crystal & space group & case & theory & largest paramagnetic-state d-shell local moment at long times [Bohr magnetons] & highest instantaneous on-site magnetic moment of the d electrons [Bohr magnetons] \\
\hline
Co1 Fe1 Ni2 & I4/mmm, tetragonal & (001) biaxial strain, ε_∥ = +2.4%, ε_⊥ = 0 & PBEsol+DMFT & 2.465 & 2.719 \\
pyrite-type cobalt phosphosulfide & - & - & PBEsol+DMFT & 0.038 & 1.312 \\